Calculated properties

K2TiF6 [P-3m1], holes
functional: HSE06+SOC
remark: The holes are so heavy that they may hop rather than move in bands, which the calculation assumes
thermopower at 300 K for a doping level of 1e+18 cm⁻³: 863 μV/K
thermopower at 300 K for a doping level of 1e+19 cm⁻³: 665 μV/K
thermopower at 300 K for a doping level of 1e+20 cm⁻³: 466 μV/K
thermopower at 300 K for a doping level of 1e+21 cm⁻³: 268 μV/K

Y5AgSe8 [F-43m]
functional: r2SCAN+rVV10
mean phonon frequency ⟨ω⟩ for Ag atoms: 74 1/cm
mean phonon frequency ⟨ω⟩ for Y atoms: 143 1/cm
mean phonon frequency ⟨ω⟩ for Se atoms: 136 1/cm

GaGeSbSe [P3m1]
functional: r2SCAN and r2SCAN+rVV10
electronic contribution to the dielectric constant: 10.7
ionic dielectric constant: 1.68
refr. index: 3.27
optical anisotropy Δn: 0.321
electronic zero-frequency reflectivity R(0): 0.283
electronic polarizability volume: 19.9 Å³ per formula unit

La3MoN5 [I4/mcm]
functional: HSE06+SOC
intrinsic Seebeck coefficient at 900 K with DOS scattering: -9 μV/K